Simulation summary

DFT-r2SCAN run on PbSi7C3Ge5 in R3m, No. 160 finished: theoretical Eg = 0.00 eV
HSEsol run on LuGa2Al2 in I4/mmm, No. 139, under biaxial strain of +2% in the (001) plane finished: theoretical Eg = 0.00 eV